Formula  Space group  Theory  Energy of mixing from Mg4AsCl5 and Mg4AsBr5 in the P-62m structure [meV/atom]
Mg4AsBrCl4  Amm2  DFT (LDA)  -0.670